Pb2Ge3C [#156], on the lattice of Sn2Ge3C / mBEEF / density of states within about 0.2 eV of the Fermi level 0.155 states/eV per atom
Sb4SSe5 [#12], -2.4% biaxial strain in the (001) plane / MS1 / calculated band gap 0.00 eV